DFT results

compound & symmetry & case & method & remark & result \\
\hline
gas-phase dissociation SeCl(NEt2) → Se(NEt2) + Cl & - & - & PBE0-D3(BJ)//ωB97X-D3(BJ) & not checked against measurements & bond dissociation energy at 0 K 2.57 eV \\
amorphous InGaZnO4 with 6.9 OH per nm² & - & band of the antisymmetric Ga-C stretch of CH3 bonded to Ga (one mode per cell) at the reacting site before the step O-GaMe2* + H2O → O-GaMe(OH)* + CH4 (earlier: GaMe3 binds at O-H and loses Me as CH4), 1.2 nm² cell & PBEsol & one small patch, and a learned potential made the glass & mean length of the stretching bonds 1.951 Å \\
interstitial W in organosilicate glass (SiCOH), CH3/Si = 1/3 & - & charge 0, mean over cells & r2SCAN & the glass is a bond-switching model; an electronic state is unsure; a saddle is unconfirmed & Bader charge of W (at the transition state of migration) 1.29 e; net spin moment (at the transition state of migration) 2.7 μB; distance from W to its nearest atom (at the transition state of migration) 1.69 Å; strain energy of the glass (at the transition state of migration) 9.01 eV \\
MgZnO$_{2}$ (space group 26, Pmc2₁) with an Ce concentration of 6.6×10²⁰ cm⁻³ on Zn sites (3.12% of them) & - & ordered alloy, periodic array of neutral dopants, at the undoped r2SCAN lattice, no spin-orbit coupling & r2SCAN & the same calculation in HSE06 missed its lab check; its carriers are neither clearly free nor bound & theoretical change in the band gap on doping (between the host-like band edges) 0.021 eV \\
(CH$_{3}$)$_{3}$CNH$_{2}$(a) → (CH$_{3}$)$_{3}$CNH(a) + H(a) on the Mo(110) surface with a preadsorbed fluorine density of 10.7 atoms/nm² & - & 1.12 nm² cell & harmonic transition-state theory on optB88-vdW//rev-vdW-DF2 & the same calculation in rev-vdW-DF2 missed its lab check on clean surfaces' barriers; the layer has a lower arrangement that the search missed; the layer rearranges into a higher form than its reference, and a lower one may exist; any barrier to entering the layer is left out; may be too fast, as any rise to the separated fragments isn't counted & log10 of the reaction probability per collision from the gas (300 °C, if the layer doesn't block it) -0.1 \\
ordered Hf$_{0.5}$Zr$_{0.5}$O$_{2}$ & No. 7 & C incorporated on the O sublattice, on the O site with 2 Hf + 2 Zr neighbours at a mean 2.19 Å, net spin 0 μB at charge +2 and 1 μB at charge +1, in a metastable form at charge +1 & HSE06 & it has rearranged away from the named sites; one charge is never the lowest (negative U); the host also self-traps holes; such values missed their lab check & emission width at 0 K (hole capture at charge +1) 0.49 eV \\
platinum at the coincidence-lattice interface of molybdenum (110) with the (0001) face of β-phase Si$_{3}$N$_{4}$ & - & substituting for Mo 1.1 Å from the interface plane, one solute atom per 1.05 nm², matched at 15:2 surface cells, rotated by 19.5°, Si3N4 strained by 3.6% and 1.5% & r2SCAN & not checked against measurements; an idealized interface, with no sites tried inside the Si3N4 & segregation energy from a substitutional site in bulk Mo (negative if bound) -1.40 eV \\
Zn on Hf's site near the interface of amorphous HfO2 on amorphous InGaZnO4 & - & 0.5 Å into the amorphous HfO2 from interface 2, at a site bonded to 8 O & HISS & one site in one model; a metastable level in HSE06; involves a charge at which the stack's own anions bond to each other; not converged with the cell's size; the same calculation in HSE06 missed its lab check & transition level above valence band of amorphous InGaZnO4 (0/-1) 2.43 eV \\
adsorbed zinc cluster of 5 atoms on clean NiAl(110) & - & unreacted with the surface & r²SCAN+rVV10 & this method missed its lab check; the flat form isn't level & energy of the heaped or upright form less the flat-lying form 0.79 eV \\
amorphous In-Ga-Zn-O (In:Ga:Zn = 5:1:6) & - & O atom (neighbours Zn at 1.97 Å (which has 4 O), In at 2.20 Å (3 O), In at 2.23 Å (6 O), In at 2.41 Å (6 O); 2.62 Å from the defect) at an O vacancy (charge 0; the missing O was bonded to 1 In and 2 Zn; nearest metals In at 1.3 Å, Zn at 1.7 Å, Zn at 2.7 Å, Zn at 2.8 Å and Zn at 3.2 Å) & r2SCAN & such values missed their lab check; a learned potential made the glass; includes a lasting rearrangement of the glass; the sign means little, as η is near 1 & quadrupole coupling C_Q of ¹⁷O -0.79 MHz; field-gradient asymmetry η 0.85 \\
ordered AlSb$_{0.75}$As$_{0.25}$ & No. 215 & B incorporated on the Sb sublattice, an ordered alloy & r²SCAN+rVV10 with HSE06 band edges & a further charge may be stable & highest stable charge 0.00 e; lowest stable charge -2 e \\
Ru(0001) slab with an ordered (2×2) overlayer of O adatoms in threefold hcp positions (¼ monolayer) & - & F atom (bonded to Ti; one of 2 alike) of intact adsorbed TiF4, coverage 0.99 per nm² & r²SCAN+rVV10 & a bond of the surface opens & bond length F-Ti 1.79 Å; height above the adsorbate-free surface's top heavy atom 1.8 Å \\